Computed values

Task: estimate the ωB97M-V without VV10//ωB97X-D3(BJ) result for gaseous RuH2Cl (name: chlorodihydridoruthenium) (remark: not checked against measurements; a species has a lower, rearranged form).
Answer: mean static electronic polarizability 8.03 Å³

Task: estimate the ωB97M-V without VV10//ωB97X-D3(BJ) result for gaseous ZrCpMe (name: (cyclopentadienyl)(methyl)zirconium) (remark: not checked against measurements).
Answer: mean static electronic polarizability 19.9 Å³

Task: estimate the ωB97M-V without VV10//ωB97X-D3(BJ) result for gaseous InBr3(NCMe) (name: (acetonitrile)tribromoindium) (remark: not checked against measurements).
Answer: mean static electronic polarizability 19.8 Å³

Q: What does ωB97M-V without VV10//ωB97X-D3(BJ) give for gaseous Ta(O)H(OiPr)2 (name: hydridodiisopropoxooxotantalum) (remark: not checked against measurements)?
A: The mean static electronic polarizability is 18.7 Å³.

Task: estimate the ωB97M-V without VV10//ωB97X-D3(BJ) result for gaseous CuS (name: copper monosulfide) (remark: not checked against measurements).
Answer: mean static electronic polarizability 7.26 Å³

Task: estimate the ωB97M-V without VV10//ωB97X-D3(BJ) result for gaseous TeI2 (name: tellurium diiodide) (remark: not checked against measurements).
Answer: mean static electronic polarizability 16.8 Å³

Q: What does ωB97M-V without VV10//ωB97X-D3(BJ) give for gaseous GaCl2(NMe2) (name: dichloro(dimethylamido)gallium) (remark: not checked against measurements)?
A: The mean static electronic polarizability is 13.3 Å³.

Q: What does ωB97M-V without VV10//ωB97X-D3(BJ) give for gaseous WO2(NH2)2 (name: diamidodioxotungsten) (remark: not checked against measurements)?
A: The mean static electronic polarizability is 9.36 Å³.

Task: estimate the ωB97M-V without VV10//ωB97X-D3(BJ) result for gaseous SiMe2Br2 (name: dibromodimethylsilane) (remark: not checked against measurements).
Answer: mean static electronic polarizability 13.8 Å³

Task: estimate the ωB97M-V without VV10//ωB97X-D3(BJ) result for gaseous CH3I (name: iodomethane) (remark: not checked against measurements).
Answer: mean static electronic polarizability 7.34 Å³

Task: estimate the ωB97M-V without VV10//ωB97X-D3(BJ) result for gaseous SnH2I (name: dihydridoiodotin) (remark: not checked against measurements).
Answer: mean static electronic polarizability 12.1 Å³

Task: estimate the ωB97M-V without VV10//ωB97X-D3(BJ) result for gaseous Si(NH2) (name: amidosilicon) (remark: not checked against measurements).
Answer: mean static electronic polarizability 7.21 Å³

Q: What does ωB97M-V without VV10//ωB97X-D3(BJ) give for gaseous Ti(NEtMe)3 (name: tris(ethylmethylamido)titanium) (remark: not checked against measurements)?
A: The mean static electronic polarizability is 27.4 Å³.

Q: What does ωB97M-V without VV10//ωB97X-D3(BJ) give for gaseous RhCp(CO)(CNMe) (name: carbonyl(cyclopentadienyl)(methyl isocyanide)rhodium) (remark: not checked against measurements)?
A: The mean static electronic polarizability is 20.9 Å³.

Task: estimate the ωB97M-V without VV10//ωB97X-D3(BJ) result for gaseous Si(SiH3) (name: (silyl)silicon) (remark: not checked against measurements).
Answer: mean static electronic polarizability 10.4 Å³

Q: What does ωB97M-V without VV10//ωB97X-D3(BJ) give for gaseous ZnMe(OPh) (name: methyl(phenoxo)zinc) (remark: not checked against measurements)?
A: The mean static electronic polarizability is 16.7 Å³.

Q: What does ωB97M-V without VV10//ωB97X-D3(BJ) give for gaseous Mg(thd)2 (name: bis(2,2,6,6-tetramethyl-3,5-heptanedionato)magnesium) (remark: not checked against measurements)?
A: The mean static electronic polarizability is 45.3 Å³.

Task: estimate the ωB97M-V without VV10//ωB97X-D3(BJ) result for gaseous NbMe3 (name: trimethylniobium) (remark: not checked against measurements).
Answer: mean static electronic polarizability 14.1 Å³

Task: estimate the ωB97M-V without VV10//ωB97X-D3(BJ) result for gaseous SnF(OH)2 (name: fluorodihydroxotin) (remark: not checked against measurements).
Answer: mean static electronic polarizability 7.32 Å³

Q: What does ωB97M-V without VV10//ωB97X-D3(BJ) give for gaseous LuCl3 (name: lutetium trichloride) (remark: not checked against measurements)?
A: The mean static electronic polarizability is 11.4 Å³.

Q: What does ωB97M-V without VV10//ωB97X-D3(BJ) give for gaseous CClBr2I (name: dibromochloroiodomethane) (remark: not checked against measurements)?
A: The mean static electronic polarizability is 15.4 Å³.

Q: What does ωB97M-V without VV10//ωB97X-D3(BJ) give for gaseous In(hmds) (name: (bis(trimethylsilyl)amido)indium) (remark: not checked against measurements)?
A: The mean static electronic polarizability is 25.7 Å³.

Q: What does ωB97M-V without VV10//ωB97X-D3(BJ) give for gaseous CuBr2 (name: copper dibromide) (remark: not checked against measurements)?
A: The mean static electronic polarizability is 15.4 Å³.

Task: estimate the ωB97M-V without VV10//ωB97X-D3(BJ) result for gaseous CuCp(CNMe) (name: (cyclopentadienyl)(methyl isocyanide)copper) (remark: not checked against measurements).
Answer: mean static electronic polarizability 17.4 Å³